Simulation summary

Q: What does PET-OMat-S (machine-learned potential) give for Pt2Al (space group Pnma)?
A: The B0 is 200 GPa.

Task: estimate the HSE06 result for a P dopant on a C site (next to 3 Hf and 3 Zr) in Hf2Zr3C2N3 (space group R3m) (1 in 8).
Answer: ΔE_sub 1.25 eV

Q: What does HISS give for a neutral O interstitial in CoPt5 (space group Amm2) (36-atom cell)?
A: The highest spin moment of any atom is 2.572 μB.

Q: What does AM05 give for α-Sn (space group Fd-3m)?
A: The density of electronic states g(E) within roughly 0.4 eV on either side of the Fermi level is 0.087 states/eV per atom.

Q: What does PBEsol+DMFT give for Co5Ni4 (space group I4/mmm)?
A: The max. long-lived d moment (PM state) is 0.938 μB and the max. instantaneous d moment is 1.650 μB.

Q: What does WC give for a neutral La-on-Ca antisite defect in CaLa2Te3 (space group P-3m1) (24-atom cell, from the pure elements) (remark: doubtful: it includes the strain energy of another functional's geometry)?
A: The formation energy E_f is 0.30 eV.

Task: estimate the PBEsol result for Pt5In2 (space group Cccm).
Answer: density of electronic states g(E) within roughly 0.4 eV on either side of the Fermi level 0.518 states/eV per atom, GH 56.79 GPa, Hill-averaged Young's modulus 155.3 GPa, Poisson's ratio (Hill) 0.367, polycrystalline P-wave velocity 3.990 km s⁻¹ and shear sound speed (polycrystalline) 1.827 km s⁻¹

Task: estimate the HSE06 result for the PtAu5(010) surface (space group Cmmm) (6.0 Å film).
Answer: density of electronic states g(E) within roughly 0.2 eV on either side of the Fermi level 0.220 states/eV per atom

Q: What does LAK give for ScGaIn2N4 (space group Pm)?
A: The theoretical VBM–CBM gap is 1.77 eV.

Task: estimate the r2SCAN result for Ba12Sr3P2Te13 (space group Fmm2) (close pair) (remark: doubtful: the cells may be in different spin or electronic states, so their differences needn't come from the stated change).
Answer: defect–defect interaction energy (negative if attractive) -0.237 eV

Task: estimate the PBEsol result for KNaH2 (space group P4/mmm).
Answer: elastic Debye temperature θD 387.1 K

Q: What does HISS give for Co2PdAu6 (space group C2/m)?
A: The density of electronic states g(E) within roughly 0.4 eV on either side of the Fermi level is 0.235 states/eV per atom, the spin polarisation of the electronic states near the Fermi level is -4.38 % and the highest spin moment of any atom is 2.042 μB.

Task: estimate the LDA result for Bi substituting for Ti in NiAs-type TiSe (space group P63/mmc) (1 in 18) (remark: doubtful: it includes the strain energy of another functional's geometry).
Answer: ΔE_sub 5.25 eV

Task: estimate the HSE06 result for a (100) thin film of KCuO2 (about 9 Å thick, with Cs for the outermost K).
Answer: theoretical lowest direct band-gap energy E_dir 3.111 eV

Q: What does LDA give for a neutral vacant P site (site 5 of 6) in In3GaAl2P6 (space group Cm) (36-atom cell, from the pure elements) (remark: doubtful: it includes the strain energy of another functional's geometry)?
A: The formation energy E_f is 2.82 eV.

Q: What does HISS+SOC give for the (100) surface of Sr3GeO (space group Pnma) (3.5 Å film)?
A: The EA is 2.24 eV.

Q: What does LDA give for the Sc8FeCu2(110) surface (space group C2/m) (13.4 Å film)?
A: The vacuum work function is 3.27 eV.

Q: What does rev-vdW-DF2 give for an Y dopant on a Sr site in Sr2CaAl9 (space group R-3m) (1 in 8)?
A: The density of electronic states g(E) within roughly 0.4 eV on either side of the Fermi level is 0.409 states/eV per atom.

Q: What does PBEsol give for the (10-11) surface of Sn4SbP2 (space group R-3m) (7.0 Å film)?
A: The vacuum work function is 4.54 eV.

Task: estimate the HSE06 result for the Mn3P(001) surface (space group Cmcm) (3.4 Å film) (remark: not the ground state; doubtful: it includes the strain energy of another functional's geometry).
Answer: specific surface energy 0.72 J/m²

Task: estimate the PBEsol result for PdGa3 (space group Cmcm).
Answer: E_form -0.38 eV atom⁻¹

Q: What does SevenNet-0 (machine-learned potential) give for a P dopant on an O site (site 2 of 3) in CaSeO3 (space group P21/c) (1 in 24)?
A: The ΔE_sub is 4.44 eV.

Q: What does HSE06 give for Ba substituting for La in LaScGa2 (space group P4/mmm) (1 in 8)?
A: The density of electronic states g(E) within roughly 0.4 eV on either side of the Fermi level is 0.474 states/eV per atom.

Task: estimate the PBEsol result for Ti3Al (space group I4/mmm).
Answer: density of electronic states g(E) within roughly 0.2 eV on either side of the Fermi level 1.042 states/eV per atom and average Fermi velocity 2.152 10⁵ m/s